Calculations on MgAuZn2 (I-4m2) with DFT (PBEsol) yield a K0 of 93 GPa. Calculations on Fe8Ir (I4/mmm) with DFT (PBEsol) yield a K0 of 214 GPa. With DFT (PBEsol), we obtain for MgMnAu2 (P4/mmm) a K0 of 111 GPa. Calculations on ordered BeCd0.25Zn0.75Te2 (P3m1) with SevenNet-l3i5 (machine-learned potential) yield a K0 of 42 GPa. With SevenNet-0+D3(BJ) (machine-learned potential), we obtain for ZnAl2SiAs4 (I-42m) a K0 of 70 GPa. With MACE-MPA-0+D3(BJ) (machine-learned potential), we obtain for Ca2TiPb3O10 (P-1) a K0 of 105 GPa. Calculations on CuAgAs2O4 (P1) with MACE-MPA-0 (machine-learned potential) yield a K0 of 28 GPa. With PET-MAD-S 1.6+D3(BJ) (machine-learned potential), we obtain for Ca4Cu3AgTe4F4 (I-42m) a K0 of 62 GPa. With PET-OMat-S+D3(BJ) (machine-learned potential), we obtain for ordered Zn0.4Hg0.6Se0.2Te0.8 (C2) a K0 of 44 GPa. With DFT (PBEsol), we obtain for Sr2NiF6 (P-3m1) a K0 of 89 GPa. Calculations on TiNb2Ge6 (C222) with DFT (r2SCAN) yield a K0 of 146 GPa. With MACE-MPA-0 (machine-learned potential), we obtain for HfTaMn2 (P4/mmm) a K0 of 205 GPa. With DFT (r2SCAN), we obtain for Hf2NbIr9 (P-3m1) a K0 of 313 GPa. Calculations on Co6Ni7Cu (P3m1) with PET-OMat-S (machine-learned potential) yield a K0 of 181 GPa. Calculations on Fe2Co3Pt5 (P4/mmm) with EAM (force field) yield a K0 of 225 GPa. With MACE-MPA-0 (machine-learned potential), we obtain for Bi4Y3InO12 (P1) a K0 of 80 GPa. With DFT (PBEsol), we obtain for NaLi2WO3F3 (R3) a K0 of 54 GPa. With DFT (r2SCAN), we obtain for MnGa12 (Im-3) (remark: doubtful) a K0 of 57 GPa. Calculations on YSc2InN4 (C2/m) with SevenNet-0 (machine-learned potential) yield a K0 of 169 GPa. With DFT (PBEsol), we obtain for MgB2GeO6 (R-3) a K0 of 158 GPa. Calculations on TaWMo2 (Imm2) with EAM (force field) yield a K0 of 256 GPa. Calculations on CoNiCu4 (P3m1) with PET-OMat-S (machine-learned potential) yield a K0 of 159 GPa. Calculations on Ag8In2Sn (C2/m) with DFT (PBEsol) yield a K0 of 100 GPa. Calculations on Co3NiCu10 (C2) with EAM (force field) yield a K0 of 129 GPa.